Calculated properties

1. amorphous Ga-Zn oxide (Ga:Zn = 1:2), O atom (bonded to 1 Ga and 3 Zn at 1.97 to 2.08 Å), defect-free, quenched sample 3: LAK on r²SCAN geometries (remark: such values missed their lab check; a learned potential made the glass) quadrupole coupling C_Q of ¹⁷O 2.39 MHz
2. bare hexagonal La2O3(0001), C atom (bonded to 3 H and N; one of 4 alike) of intact adsorbed SiMe2(NMe2)2, coverage 0.83 per nm²: r²SCAN ΔSCF on r²SCAN+rVV10 geometries (remark: not checked against measurements) initial-state part of the C 1s shift (relative to C bonded to 3 H and N in gaseous SiMe2(NMe2)2) -0.16 eV
3. amorphous 4:1:1 indium-gallium-zinc oxide, In atom (with a share of the trapped electrons; neighbours O at 2.10, 2.12, 2.21 and 2.25 Å; H at 2.35 Å; nearest metal In at 2.99 Å; 1.93 Å from the defect) at an O vacancy with one H 2.5 Å away (charge -1; as H on metal; the missing O was bonded to 4 In; the metals nearest to the vacant site are In at 1.9 Å, In at 2.0 Å, In at 2.0 Å, In at 2.4 Å and In at 3.7 Å): r2SCAN meta-GGA (remark: a learned potential made the glass; the structure isn't a minimum in HSE06; it may ionize in a larger cell; metals trap two of the electrons, and in HSE06 such forms are almost never as stable as charge +1; includes a lasting rearrangement of the glass) gain of s electrons in the atom's sphere (relative to the same atom without the defect) 0.05
4. MoOF₄* + H* → MoOF₃* + HF* on Mo(110) (10.7 H/nm² precoverage), A = 1.12 nm²: rev-vdW-DF2 (remark: the barrier may be too high, as the path starts above the reactants' lowest state; the barrier may be too low, as DFT didn't follow the whole path) Mo-F distance in the transition state (breaking bond) 2.12 Å, F-H distance in the transition state (forming bond) 1.27 Å, magnitude of the transition state's imaginary frequency (rigid slab) 1016 cm-1, net Bader charge on the adsorbate in the transition state -1.77 e, zero-point correction to the forward barrier -0.09 eV
5. cubic ordered In₀.₂₅Al₀.₇₅As (space group P4̄3m, No. 215), W-on-Al substitution, chemically ordered alloy: r²SCAN with HSE06 band edges zero phonon line (hole capture at charge 0) 1.28 eV, relaxation energy (hole capture at charge 0) 0.17 eV, mean phonon energy (hole capture at charge 0) 28 meV, lower bound on the Huang Rhys factor (hole capture at charge 0) 6.1, classical barrier to nonradiative capture (hole capture at charge 0) 1.81 eV, emission width at 300 K (hole capture at charge 0) 0.23 eV
6. dissociation of adsorbed cyclo[C(CH₃)CH₂CH₂CH₂CH] into adsorbed cyclo[C(CH₃)CH₂CH₂CHCH] and adsorbed H on the Al-terminated D023 ZrAl₃(110) slab: r²SCAN+rVV10//rev-vdW-DF2 (remark: not checked against measurements) reaction energy (each species adsorbed separately) 0.01 eV
7. m-HfO₂(1̄11) (bare, then O exchanged for 2 Cl, 0.8/nm²), recoil ejection of HfCl from the surface, outward-normal kick to the whole HfCl group incl. shared ligands, 5 Hf-O, 1 Hf-Cl and 1 Cl-Hf bonds to the surface, Hf 1.77 Å below the highest atom, 1.31 nm² cell, 0 K: r2SCAN meta-GGA mean Bader charge of the Cl bonded to it (before the kick) -0.70 e, mean Bader charge of the Hf bonded to it (before the kick) 2.59 e, mean Bader charge of the O bonded to it (before the kick) -1.30 e
8. aqueous reaction with reactants Br₂ and Cd(OH)(SH)(H₂O)₂ and products SHBr and CdBr(OH)(H₂O)₂, 1 molar in pure water, molecules treated as undissociated, explicit solvent omitted: PBE0-D3(BJ)/SMD//B3LYP-D4 (remark: checked against only a few measurements) Gibbs energy of reaction at 25 °C -91.1 kJ/mol
9. V_O near the interfaces of SiO₂ on the two polar faces of 4H-SiC, 3.1 Å into the amorphous SiO2 from interface 1, the Si face, (0001), of 4H-SiC against SiO2, total charge 0, reaction: Si-Si + NH3 → Si-NH2 + H-Si: r²SCAN+rVV10 (remark: one path at one site in one model; the bonds that change differ from those named; an end point may not be fully relaxed; the reactants have a lower arrangement; the products have a lower arrangement; not checked against measurements) reaction energy (final less initial state) -0.89 eV
10. cubic tungsten (W) (space group Im3̄m, No. 229), randomly distributed substitutional V on W sites, 6.0 defects per 100 lattice sites, static lattice, directionally averaged: LDA + Kubo-Greenwood on PBEsol geometries (remark: the extrapolation to zero broadening is over 20% unsure; spin-orbit coupling, which is left out, would probably raise it) residual resistivity 0.84 μΩ cm, residual resistivity per defect concentration 0.14 μΩ cm per % of sites
11. polar orthorhombic (Pca21) HfO₂ with La on 12.5% of the cation sites and compensating vacancies on 3.12% of the O sites, coherent with the (111) plane of the polar phase at 0% biaxial strain, in its own most stable orientation, one SQS supercell (Hf₂₈La₄O₆₂): r²SCAN+rVV10 (remark: not checked against measurements) energy relative to the polar Pca21 film 0.0 meV per formula unit
12. an O vacancy with added 2 H near the interface of HfSiO4 on Si(001), 0.4 Å into the amorphous HfSiO4 from interface 1, the upper (001) face of Si against HfSiO4: r2SCAN meta-GGA (remark: one site in one model; the passivant doesn't stay bonded at the defect; not checked against measurements) binding energy (positive if bound) relative to 2 free H atoms (charge 0 before and after) 4.59 eV, binding energy (positive if bound) relative to 2 free H atoms (Fermi level at mid-gap of Si) 4.59 eV, binding energy (positive if bound) relative to 2 free H atoms (Fermi level at the CBM of Si) 4.59 eV
13. the gas-phase silylation MoCl4 + Si2Cl6 → Mo(SiCl3)Cl3 + SiCl4: ωB97M-V//ωB97X-D3(BJ) Eckart tunneling factor at the highest transition state (100 °C) 1, Eckart tunneling factor at the highest transition state (200 °C) 1, Eckart tunneling factor at the highest transition state (300 °C) 1, Eckart tunneling factor at the highest transition state (400 °C) 1
14. BAs (F-43m) with 6.25% of the B atoms replaced by Si (2.3×10²¹ cm⁻³), periodic dopants in charge state q = 0, undoped lattice parameters from r2SCAN, w/o SOC: TASK on r²SCAN geometries (remark: not checked against measurements) dopant scattering potential for electrons (rms matrix element times cell volume, between states 1.31 Å⁻¹ apart and 0.22 eV from the band edge) 31 eV Å³
15. initially bare rutile SnO₂(110) surface at HF coverage of 7.0 nm⁻², cell area 1.29 nm²: r²SCAN+rVV10 (remark: sensitive to the slab's thickness) mean Bader charge (added H bonded to 1 O) 0.67 e, mean H-O bond length (added H bonded to 1 O) 0.991 Å
16. Zn-substituted GaAlAs₂ (P-4m2, 6.25% of Ga atoms replaced, dopant density 6.8×10²⁰ cm⁻³), ordered alloy phase, periodic dopants in the neutral charge state, undoped r2SCAN lattice vectors, spin-orbit effects omitted: HSE06 on r²SCAN geometries (remark: this method missed its lab check) optical effective mass along c (undoped host with as many holes in rigid bands) 0.467 m_e, optical effective mass perpendicular to c (undoped host with as many holes in rigid bands) 0.471 m_e
17. amorphous 2:1:2 indium-gallium-zinc oxide, In atom (neighbours O at 2.17, 2.18, 2.18, 2.22, 2.22 and 2.43 Å; nearest metal In at 3.09 Å; 3.34 Å from the defect) at interstitial H (charge +1; as a hydroxyl; nearest metals Ga at 2.4 Å, Zn at 2.4 Å, Ga at 2.9 Å, Zn at 3.0 Å and In at 3.3 Å): r2SCAN meta-GGA (remark: such values missed their lab check, which had only other elements; a learned potential made the glass; the sign means little, as η is near 1) quadrupole coupling C_Q of ¹¹⁵In 152 MHz, field-gradient asymmetry η 0.98
18. CH₃NCH₂* → CH₃NCH* + H* on the Al-terminated Ni₂Al₃(101̄1) surface: rev-vdW-DF2 (remark: this method missed its lab check) activation barrier from the adsorbed reactant 0.68 eV, energy of the transition state relative to the gas-phase reactant -1.84 eV
19. AlH(CH₃) adsorbed on the CH₃-precovered (8.6 nm⁻²), Al/Sc-terminated Al₃Sc(111) surface, A = 1.16 nm²: optB88-vdW//rev-vdW-DF2 (remark: the same calculation in rev-vdW-DF2 missed its lab check on clean surfaces; the layer rearranges into a higher form than its reference, and a lower one may exist) formation energy (against Al(s) and CH4(g)) 1.07 eV
20. Si(100)-(2×1), with one H on each dimer atom, band of the C-C stretch of CH3 bonded to C (the highest in wavenumber of 3 such; 3 modes per cell) at the reacting site after the step Si-H* + Hf(NEt2)4 → Si-Hf(NEt2)3* + HNEt2, 1.2 nm² cell: rev-vdW-DF2 (remark: not checked against measurements; the product may have lower forms) infrared intensity (per cell, field normal to the surface) 1.3 km/mol
21. adsorbate-free Ir(111), N atom (bonded to 2 C and Hf; one of 2 alike) of intact adsorbed Hf(NEtMe)4, 0.63 nm⁻² coverage: RPBE ΔSCF on r²SCAN+rVV10 geometries (remark: its lab check passed, but had no case like this) core-level N 1s binding energy (from the Fermi level, calibrated to one measured line) 397.29 eV
22. cubic ordered AlSb₀.₁₂₅As₀.₈₇₅ (space group F4̄3m, No. 216), O in an interstitial position, chemically ordered alloy: r2SCAN meta-GGA (remark: the spin is unsure; a lower state may be missing) unpaired electrons (charge +1) 1, unpaired electrons (charge -1) 1, unpaired electrons (charge -2) 0.0, local moment on the O atom (charge +1, in its PAW sphere) 0.01 μB, local moment on the O atom (charge -1, in its PAW sphere) 0.00 μB
23. amorphous In-Ga-Zn oxide (In:Ga:Zn = 1:2:1), O atom (bonded to 1 In and 2 Ga; 2.88 Å from the defect) at an O vacancy holding two H (charge +2; as one H on metal and a hydroxyl; the missing O was bonded to 2 Ga and 1 Zn; nearest metals Ga at 1.7 Å, Zn at 2.1 Å, Ga at 2.9 Å, Ga at 3.1 Å and Zn at 3.3 Å): r2SCAN meta-GGA (remark: such values missed their lab check; a learned potential made the glass; includes a lasting rearrangement of the glass) quadrupole coupling C_Q of ¹⁷O 5.94 MHz, field-gradient asymmetry η 0.62
24. amorphous InZnO_x (In/Zn = 1/3), Zn atom (bonded to 4 O at 1.90 to 2.03 Å) (the 3rd highest in coupling of 4 such), pristine, quenched model 5: LAK on r²SCAN geometries (remark: such values missed their lab check; a learned potential made the glass; the sign means little, as η is near 1) quadrupole coupling C_Q of ⁶⁷Zn -22.5 MHz